DFT results

Crystal; Space group; Case; Functional; Remark; Isotropic hyperfine parameter a for ¹⁷O [MHz]; Axial component of the ¹⁷O hyperfine tensor, (A∥ − A_iso)/2 [MHz]; Electric quadrupole interaction constant eQV_zz/h of O-17 [MHz]; Asymmetry of the EFG tensor; Voronoi atomic spin population ρ [electrons]; s contribution to the site's PAW-sphere spin magnetisation [electrons]
monoclinic HfO2; P2_1/c; Ti–Y defect pair (Ti_{Hf}–Y_{Hf}), charge 0, spin 1/2, about C1 symmetry, nucleus: O with 1 Ti at 1.87 Å, 1 Hf at 2.13 Å and 1 Y at 2.46 Å, 2.26 Å from the atom with the most spin; HSE06; a lower, rearranged state exists; -39.9; -45.0; -4.37; 0.75; 0.278; 0.007